At the r2SCAN+rVV10 level, adsorption of CH4 on Ta-terminated θ-TaN(0001) (bare) (molecular adsorbate, areal density 1.12 nm⁻²) (remark: the surface is metastable, as it has a lower form) shows a shortest adsorbate-surface H(ads)···Ta(surf) contact (non-bonded) of 3.14 Å and a maximum change in C–H bond length upon adsorption of 0.004 Å.